{"compound": "MoO₂Br···HBr product complex formed by gas-phase abstraction from MoO₂Br₂ by atomic hydrogen", "system": "spin multiplicity 2", "method": "ωB97X-D3(BJ)", "Mo-Br bond length (bond that breaks during the reaction) [Å]": 2.63, "Mo–Br Mayer BO (bond cleaved in the reaction)": 0.49, "d(H–Br) for the bond formed by the reaction [Å]": 1.44, "H-Br Mayer bond order (bond formed by the reaction)": 0.90}
{"compound": "TS of the ligand exchange MoBr₄(g) + SiH₂Cl₂(g) → MoBr₃Cl(g) + SiH₂BrCl(g)", "system": "along the triplet reaction path", "method": "ωB97X-D3(BJ)", "distance between the Mo and Br atoms of the bond being broken [Å]": 2.46, "Mayer bond order of the scissile molybdenum–bromine bond": 0.80, "distance between the Si and Cl atoms of the bond being broken [Å]": 2.31, "Mayer bond order of the scissile silicon–chlorine bond": 0.68, "incipient Mo–Cl bond distance [Å]": 2.50, "Mo–Cl Mayer bond order (forming bond)": 0.57}
{"compound": "homogeneous gas-phase protolytic reaction between MoO₂Br₂ and CH₃OH producing MoO₂(CH₃O)Br and HBr", "method": "ωB97X-D3(BJ)", "reacting Mo-Br bond length in reactant 1 [Å]": 2.38, "Mo-Br Mayer BO (reacting bond, reactant 1)": 1.03, "Hirshfeld atomic charge on molybdenum in reactant 1 [e]": 0.83, "bond distance d(H–O) (reactant 2, reacting bond) [Å]": 0.96, "BO_Mayer(H–O) of the reacting bond in reactant 2": 0.98}
{"compound": "reactant complex of the gas-phase reaction MoO2Br2 + Si(NH2)4 → MoO2(NHSi(NH2)3)Br + HBr", "system": "singlet; second reactant: a molecular model of an amino group; surface modeled: silicon nitride", "method": "ωB97X-D3(BJ)", "Mo-Br bond length (bond that breaks during the reaction) [Å]": 2.52, "Mo–Br Mayer BO (bond cleaved in the reaction)": 0.87, "H-N bond length (bond that breaks during the reaction) [Å]": 1.01, "H–N Mayer BO (bond cleaved in the reaction)": 0.92, "d(Mo–N) for the bond formed by the reaction [Å]": 2.39, "Mo-N Mayer bond order (bond formed by the reaction)": 0.34}
{"compound": "the gas-phase silylation MoO2Br2 + Si2H6 → MoO2(SiH3)Br + SiH3Br", "method": "ωB97X-D3(BJ)", "reacting Mo-Br bond length in reactant 1 [Å]": 2.38, "Mo-Br Mayer BO (reacting bond, reactant 1)": 1.03, "Hirshfeld atomic charge on molybdenum in reactant 1 [e]": 0.83, "Si-Si bond length (reacting bond, second reactant) [Å]": 2.33, "MBO(Si–Si) for the reacting bond in the second reactant": 0.95, "Hirshfeld partial charge on Si at the reaction site of the second reactant [e]": 0.2}
{"compound": "gas-phase encounter complex of MoO₂Br₂ and Si(NH₂)₃ leading to MoO₂Br and SiBr(NH₂)₃", "system": "doublet; second reactant: a molecular model of a K centre, which is a threefold Si with an unpaired electron; surface modeled: silicon nitride", "method": "ωB97X-D3(BJ)", "Mo-Br bond length (bond that breaks during the reaction) [Å]": 2.53, "Mo–Br Mayer BO (bond cleaved in the reaction)": 0.85, "d(Si–Br) for the bond formed by the reaction [Å]": 3.19, "Si-Br Mayer bond order (bond formed by the reaction)": 0.11}
{"compound": "gas-phase reaction MoO2Br2 + SiH3OSiOSiH3 → MoO2(SiBr(OSiH3)2)Br", "system": "second reactant: a molecular model of a twofold Si, which is a silylene; surface modeled: silica", "method": "ωB97X-D3(BJ)", "reacting Mo-Br bond length in reactant 1 [Å]": 2.38, "Mo-Br Mayer BO (reacting bond, reactant 1)": 1.03, "Hirshfeld atomic charge on molybdenum in reactant 1 [e]": 0.83}
{"compound": "gas-phase reaction MoO2Br2 + Si(NH2)(OSiH3)3 → MoO2(NH2)Br + SiBr(OSiH3)3", "system": "second reactant: a molecular model of an amino group on oxide; surface modeled: silicon oxynitride", "method": "ωB97X-D3(BJ)", "reacting Mo-Br bond length in reactant 1 [Å]": 2.38, "Mo-Br Mayer BO (reacting bond, reactant 1)": 1.03, "Hirshfeld atomic charge on molybdenum in reactant 1 [e]": 0.83, "bond distance d(Si–N) (reactant 2, reacting bond) [Å]": 1.70, "BO_Mayer(Si–N) of the reacting bond in reactant 2": 1.31, "Hirshfeld partial charge on Si at the reaction site of the second reactant [e]": 0.58}
{"compound": "pre-reactive complex for the protonolysis reaction MoO₂Br₂ + HCOOH → MoO₂(HCOO)Br + HBr in the gas phase", "system": "2S+1 = 1", "method": "ωB97X-D3(BJ)", "Mo-Br bond length (bond that breaks during the reaction) [Å]": 2.41, "Mo–Br Mayer BO (bond cleaved in the reaction)": 1.04, "H-O bond length (bond that breaks during the reaction) [Å]": 0.99, "H–O Mayer BO (bond cleaved in the reaction)": 0.92, "d(Mo–O) for the bond formed by the reaction [Å]": 2.46, "Mo-O Mayer bond order (bond formed by the reaction)": 0.23}
{"compound": "reactant complex of the gas-phase reaction MoO2Br2 + Si(OH)2(OSiH3)2 → MoO2(OSi(OH)(OSiH3)2)Br + HBr", "system": "singlet; second reactant: a molecular model of a geminal silanol; surface modeled: silica", "method": "ωB97X-D3(BJ)", "Mo-Br bond length (bond that breaks during the reaction) [Å]": 2.44, "Mo–Br Mayer BO (bond cleaved in the reaction)": 0.96, "H-O bond length (bond that breaks during the reaction) [Å]": 0.97, "H–O Mayer BO (bond cleaved in the reaction)": 0.90, "d(Mo–O) for the bond formed by the reaction [Å]": 2.44, "Mo-O Mayer bond order (bond formed by the reaction)": 0.22}
{"compound": "product complex of the gas-phase reaction MoO2Br2 + Si(OCH3)(OSiH3)3 → MoO2(OSi(OSiH3)3)Br + CH3Br", "system": "singlet; second reactant: a molecular model of a methoxy group; surface modeled: silica", "method": "ωB97X-D3(BJ)", "Mo-Br bond length (bond that breaks during the reaction) [Å]": 3.37, "Mo–Br Mayer BO (bond cleaved in the reaction)": 0.15, "C-O bond length (bond that breaks during the reaction) [Å]": 4.29, "C–O Mayer BO (bond cleaved in the reaction)": 0.00, "d(Mo–O) for the bond formed by the reaction [Å]": 1.85, "Mo-O Mayer bond order (bond formed by the reaction)": 0.86}
{"compound": "gaseous MoBr3", "system": "name: molybdenum tribromide", "method": "ωB97X-D3(BJ)", "central atom–ligand distance d(Mo–Br) [Å]": 2.373, "Br–Mo–Br angle [degrees]": 120}
{"compound": "the gas-phase reaction MoO2Br2 + cyclo[NHSiH2NHSiH2] → MoO2(NHSiH2NHSiH2Br)Br", "system": "second reactant: a molecular model of a silazane ring of two Si; surface modeled: silicon nitride", "method": "ωB97X-D3(BJ)", "remark": "the new group bends back onto the metal, which a surface may not allow", "d(Mo–Br) of the broken bond in the product [Å]": 5.58, "Mo–Br Mayer bond order in the product (broken bond)": 0.00, "r_Mo–N (new bond, product geometry) [Å]": 1.95, "Mayer bond order (MBO) of the newly formed Mo–N bond in the product": 0.99, "r_Si–Br (new bond, product geometry) [Å]": 2.23, "Mayer bond order (MBO) of the newly formed Si–Br bond in the product": 1.12}
{"compound": "ligand-exchange pathway from MoBr₄ + Si₂H₆ to MoHBr₃ + SiH₃SiH₂Br in the gas phase", "method": "ωB97X-D3(BJ)", "reacting Mo-Br bond length in reactant 1 [Å]": 2.36, "Mo-Br Mayer BO (reacting bond, reactant 1)": 1.17, "Hirshfeld atomic charge on molybdenum in reactant 1 [e]": 0.49, "bond distance d(Si–H) (reactant 2, reacting bond) [Å]": 1.49, "BO_Mayer(Si–H) of the reacting bond in reactant 2": 0.95, "Hirshfeld partial charge on Si at the reaction site of the second reactant [e]": 0.2}
{"compound": "reactant complex of the gas-phase reaction MoO2Br2 + SiH(OSiH3)3 → MoO2(Si(OSiH3)3)Br + HBr", "system": "singlet; second reactant: a molecular model of a hydride; surface modeled: silica", "method": "ωB97X-D3(BJ)", "Mo-Br bond length (bond that breaks during the reaction) [Å]": 2.42, "Mo–Br Mayer BO (bond cleaved in the reaction)": 1.01, "H-Si bond length (bond that breaks during the reaction) [Å]": 1.47, "H–Si Mayer BO (bond cleaved in the reaction)": 0.99, "d(Mo–Si) for the bond formed by the reaction [Å]": 3.48, "Mo-Si Mayer bond order (bond formed by the reaction)": 0.00}
{"compound": "gaseous MoBr(CO)2⁻", "system": "triplet, anion of: bromodicarbonylmolybdenum", "method": "ωB97X-D3(BJ)", "Mo–Br distance [Å]": 2.557, "central atom–ligand distance d(Mo–C) [Å]": 1.908, "Br-Mo-C bond angle [degrees]": 144, "C–Mo–C angle [degrees]": 71}
{"compound": "the gas-phase protolysis MoO2Br2 + HN(CH3)2 → MoO2(N(CH3)2)Br + HBr", "method": "ωB97X-D3(BJ)", "reacting Mo-Br bond length in reactant 1 [Å]": 2.38, "Mo-Br Mayer BO (reacting bond, reactant 1)": 1.03, "Hirshfeld atomic charge on molybdenum in reactant 1 [e]": 0.83, "bond distance d(H–N) (reactant 2, reacting bond) [Å]": 1.01, "BO_Mayer(H–N) of the reacting bond in reactant 2": 0.98}
{"compound": "gaseous MoBr2⁻", "system": "sextet, anion of: molybdenum dibromide", "method": "ωB97X-D3(BJ)", "central atom–ligand distance d(Mo–Br) [Å]": 2.565, "Br–Mo–Br angle [degrees]": 180}
{"compound": "ligand-exchange pathway from MoO₂Br₂ + AlCl₃ to MoO₂BrCl + AlBrCl₂ in the gas phase", "method": "ωB97X-D3(BJ)", "reacting Mo-Br bond length in reactant 1 [Å]": 2.38, "Mo-Br Mayer BO (reacting bond, reactant 1)": 1.03, "Hirshfeld atomic charge on molybdenum in reactant 1 [e]": 0.83, "bond distance d(Al–Cl) (reactant 2, reacting bond) [Å]": 2.07, "BO_Mayer(Al–Cl) of the reacting bond in reactant 2": 1.27, "Hirshfeld atomic charge q(Al) in the second reactant [e]": 0.54}
{"compound": "MoO₂Br₂ + cyclo-(OSiH₂OSiH₂OSiH₂) → MoO₂(OSiH₂OSiH₂OSiH₂Br)Br transition state (gas phase)", "system": "singlet path; second reactant: a molecular model of a siloxane ring of three Si; surface modeled: silica", "method": "ωB97X-D3(BJ)", "distance between the Mo and Br atoms of the bond being broken [Å]": 2.62, "Mayer bond order of the scissile molybdenum–bromine bond": 0.61, "distance between the Si and O atoms of the bond being broken [Å]": 1.97, "Mayer bond order of the scissile silicon–oxygen bond": 0.50, "incipient Mo–O bond distance [Å]": 2.05, "Mo–O Mayer bond order (forming bond)": 0.44}
{"compound": "product complex for the gas-phase ligand-exchange reaction MoO₂Br₂ + SiH(CH₃)₃ → MoH(O)₂Br + SiBr(CH₃)₃", "system": "2S+1 = 1", "method": "ωB97X-D3(BJ)", "Mo-Br bond length (bond that breaks during the reaction) [Å]": 2.95, "Mo–Br Mayer BO (bond cleaved in the reaction)": 0.32, "Si-H bond length (bond that breaks during the reaction) [Å]": 4.52, "Si–H Mayer BO (bond cleaved in the reaction)": 0.00, "d(Mo–H) for the bond formed by the reaction [Å]": 1.70, "Mo-H Mayer bond order (bond formed by the reaction)": 0.93}
{"compound": "exit-channel complex of the gas-phase MoO₂Br₂ + CH₃ → MoO₂Br + CH₃Br abstraction", "system": "spin multiplicity 2", "method": "ωB97X-D3(BJ)", "Mo-Br bond length (bond that breaks during the reaction) [Å]": 2.57, "Mo–Br Mayer BO (bond cleaved in the reaction)": 0.52, "d(C–Br) for the bond formed by the reaction [Å]": 1.94, "C-Br Mayer bond order (bond formed by the reaction)": 0.95}
{"compound": "the reactant complex of the gas-phase ligand exchange MoBr4 + SiH2Cl2 → MoBr3Cl + SiH2BrCl", "system": "triplet", "method": "ωB97X-D3(BJ)", "Mo-Br bond length (bond that breaks during the reaction) [Å]": 2.38, "Mo–Br Mayer BO (bond cleaved in the reaction)": 1.11, "Si-Cl bond length (bond that breaks during the reaction) [Å]": 2.08, "Si–Cl Mayer BO (bond cleaved in the reaction)": 0.99, "d(Mo–Cl) for the bond formed by the reaction [Å]": 2.72, "Mo-Cl Mayer bond order (bond formed by the reaction)": 0.33}
{"compound": "the transition state of the gas-phase reaction MoO2Br2 + cyclo[CH2SiH2CH2SiH2] → MoO2(CH2SiH2CH2SiH2Br)Br", "system": "singlet path; second reactant: a molecular model of a carbosilane ring of two Si; surface modeled: a low-k organosilicate", "method": "ωB97X-D3(BJ)", "distance between the Mo and Br atoms of the bond being broken [Å]": 2.59, "Mayer bond order of the scissile molybdenum–bromine bond": 0.73, "distance between the Si and C atoms of the bond being broken [Å]": 2.31, "Mayer bond order of the scissile silicon–carbon bond": 0.35, "incipient Mo–C bond distance [Å]": 2.27, "Mo–C Mayer bond order (forming bond)": 0.71}